We ran rVV10 on HfNbSSeTe2 (P3m1, No. 156) (superlattice, 1/1 stacking) and found that its average volume per atom is 26.0 A^3/atom.
We ran PET-MAD-S 1.6 (machine-learned potential) on CdK2PbRb2SnZn (Cm, No. 8) (superlattice, 1/1 stacking) and found that its average volume per atom is 39.6 A^3/atom.
When AgRhW2 (P4/mmm, No. 123) is calculated with PBEsol+DMFT, the largest local d moment surviving at long times in the paramagnet is 0.122 μB, the maximum instantaneous local moment of a d shell is 1.256 μB and the quasiparticle mass renormalization is 1.063.
We ran r2SCAN meta-GGA on As2TaW (Pmc2_1, No. 26) (superlattice, 1/1 stacking) and found that its formation energy per atom is -0.30 eV/atom.
When ZnSiPSb (Cc) is calculated with HSE06 hybrid DFT, the mean bond length at the Si site for 4-fold coordination is 2.421 Å.
When GaIn3Pd2 (Pn-3m, No. 224) is calculated with DFT-LDA (remark: doubtful: it includes the strain energy of another functional's geometry), the formation energy per atom is -0.38 eV/atom.
When MnPtS2Se2 (P2/m, No. 10) (superlattice, 4/4 stacking) is calculated with rev-vdW-DF2 (remark: doubtful: the k-mesh, or the interpolation on it, may be too coarse), the optical reflectance for 589 nm light is 50.14 %, the 589 nm refractive index is 3.601 and the 589 nm extinction coefficient is 2.778.
When PtSe4Ta (P-3m1, No. 164) (superlattice, 1/1 stacking) is calculated with DFT-LDA, the mean density of states in a window of roughly ±0.4 eV centred on EF is 0.358 states/eV per atom.
We ran r2SCAN meta-GGA on AgAuMg4NiRh (P3m1, No. 156) (superlattice, 3/3 stacking) and found that its mean density of states in a window of roughly ±0.4 eV centred on EF is 0.388 states/eV per atom.
When Ir3PtCo2 (P3m1) is calculated with GGA-PBEsol, the mean density of states in a window of roughly ±0.4 eV centred on EF is 1.117 states/eV per atom, the spin polarisation of the electronic states near the Fermi level is -11.78 % and the largest local magnetic moment (spin contribution) is 1.859 μB.
We ran GGA-PBEsol on CsAgCdSe2 (I-4m2) and found that its reciprocal of the direction-averaged inverse hole effective mass is 0.413 m0.
When CuFeNb4 (P4/nbm, No. 125) (superlattice, 1/1 stacking) is calculated with DFT-LDA, the mean density of states in a window of roughly ±0.4 eV centred on EF is 1.072 states/eV per atom.
When GeLi2Te3 (Imm2, No. 44) is calculated with TPSS (remark: doubtful: the gap is so narrow that the bands may be crossed or inverted), the calculated band gap is 0.03 eV.
When AgAsGa3PSe2 (Pmm2, No. 25) (superlattice, 3/3 stacking) is calculated with HSE06 hybrid DFT, the theoretical density is 5.181 g/cm^3, the average nearest-neighbor distance is 2.439 Å, the unit-cell edge length a is 3.950 Å, the unit-cell parameter b is 11.85 Å, the cell parameter along the c axis is 11.94 Å and the mean bond length at the As site for 4-fold coordination is 2.440 Å.
When Cd2ScN (R-3m) is calculated with r2SCAN+D3(BJ), the mean density of states in a window of roughly ±0.4 eV centred on EF is 0.548 states/eV per atom.
When GaIr2Sn (P-6m2, No. 187) is calculated with r2SCAN meta-GGA, the theoretical density is 13.29 g/cm^3, the average nearest-neighbor distance is 2.597 Å, the unit-cell edge length a is 3.811 Å, the cell parameter along the c axis is 5.687 Å and the mean bond length at the Ga site for 6-fold coordination is 2.573 Å.